DFT results

Q: What does r2SCAN with HSE06 band edges give for Ti on Ca's site in orthorhombic CaTiO3 in Pnma (in the growth that favours it most) (remark: further charges may be stable; By its imaginary polar vibration the perfect crystal would distort at 0 K, and these numbers are for the undistorted form)?
A: The defect formation enthalpy with the Fermi energy at midgap is -2.26 eV.